DFT results

crystal, space group, case, functional, result
Hf4InGaC2, #187, -, DFT (r2SCAN), calculated density 11.33 g/cm3; formation energy ΔE_cp relative to the most competing phases 21 meV atom⁻¹; E_coh 6.57 eV per atom; density of states at the Fermi level 0.24 per eV per atom
NiGe(BO3)2, #148, temperature: 300, r²SCAN+U, "four-phonon contribution to the total scattering rate of heat-carrying phonons at room temperature (BTE, r2SCAN+U) 3.0 %; mean free path at which the normalized cumulative κ_ph reaches 0.5 at room temperature in r²SCAN+U BTE calculations 56.4 nm"
LaOSe, #164, -, r²SCAN+rVV10, calculated direct band gap 0.56 eV
strontium dialuminate, #15, -, DFT (r2SCAN), clamped-ion dielectric permittivity ε(∞) 2.66; lowest zone-centre optical mode frequency 100 cm-1; frequency of the highest optical mode at the Γ point (LO–TO splitting included) 1016 cm-1